1. beta-carborundum, substitutional Te on the Si site paired with the Si vacancy, most stable configuration on the diffusion path: DFT-PBEsol (remark: a rival form or path lies close; not checked against measurements) lowest principal value of the elastic dipole tensor for q = +1, EF = E_VBM (positive = expansive) -22.4 eV, second-largest principal value of the elastic dipole tensor Pij at q = +1 with the Fermi level at the valence band edge (positive sign for expansion) 2.9 eV, maximum principal elastic dipole, charge +1, EF − E_VBM = 0 (positive for expansion) 11.3 eV
2. monoclinic hafnium(IV) oxide, substitutional Lu on the Hf site paired with substitutional Y on the Hf site, minimum-energy configuration at every charge state: DFT-r2SCAN (remark: not checked against measurements) P_min (q = 0), lowest principal value of the elastic dipole tensor Pij (P > 0 for expansion) 7.7 eV, second-largest principal component of the elastic dipole tensor for charge state 0 (positive if the defect expands the lattice) 17.8 eV, largest principal value of the elastic dipole tensor in charge state 0 (positive for lattice expansion) 23.6 eV
3. wurtzite GaN (P63mc), Mn on Ga's site next to S on N's site, in its lowest form at each charge: DD-r²SCAN (remark: the pair may not be bound; not checked against measurements) lowest principal value of the elastic dipole tensor for q = +2, EF = E_VBM (positive = expansive) 7.1 eV, second-largest principal value of the elastic dipole tensor Pij at q = +2 with the Fermi level at the valence band edge (positive sign for expansion) 16.4 eV, maximum principal elastic dipole, charge +2, EF − E_VBM = 0 (positive for expansion) 23.5 eV
4. monoclinic zirconium(IV) oxide, substitutional N on the O site paired with substitutional Sr on the Zr site, minimum-energy configuration at every charge state: DFT-HSE06 (remark: not checked against measurements) lowest principal value of the elastic dipole tensor for q = +3, EF = E_VBM (positive = expansive) 12.1 eV, second-largest principal value of the elastic dipole tensor Pij at q = +3 with the Fermi level at the valence band edge (positive sign for expansion) 21.6 eV, maximum principal elastic dipole, charge +3, EF − E_VBM = 0 (positive for expansion) 24.5 eV
5. α-aluminum(III) oxide (R-3c, rhombohedral), substitutional Hf on the Al site paired with H at an interstitial site, minimum-energy configuration at every charge state: DD-r²SCAN (remark: the supercell may bias an open shell's anisotropy; not checked against measurements) lowest principal value of the elastic dipole tensor for q = -1, EF = E_VBM (positive = expansive) 11.5 eV, second-largest principal value of the elastic dipole tensor Pij at q = -1 with the Fermi level at the valence band edge (positive sign for expansion) 32.3 eV, maximum principal elastic dipole, charge -1, EF − E_VBM = 0 (positive for expansion) 35.9 eV
6. bixbyite yttrium sesquioxide, Pt at an interstitial site, most stable configuration on the diffusion path: DFT-r2SCAN (remark: not checked against measurements) P_min (q = 0), lowest principal value of the elastic dipole tensor Pij (P > 0 for expansion) 15.2 eV, second-largest principal component of the elastic dipole tensor for charge state 0 (positive if the defect expands the lattice) 20.6 eV, largest principal value of the elastic dipole tensor in charge state 0 (positive for lattice expansion) 24.0 eV
7. beta-gallium sesquioxide, substitutional Ti on the Ga site paired with substitutional Zn on the Ga site, minimum-energy configuration at every charge state: DFT-HSE06 (remark: the supercell may bias an open shell's anisotropy; not checked against measurements) lowest principal value of the elastic dipole tensor for q = +1, EF = E_VBM (positive = expansive) 2.7 eV, second-largest principal value of the elastic dipole tensor Pij at q = +1 with the Fermi level at the valence band edge (positive sign for expansion) 5.8 eV, maximum principal elastic dipole, charge +1, EF − E_VBM = 0 (positive for expansion) 7.9 eV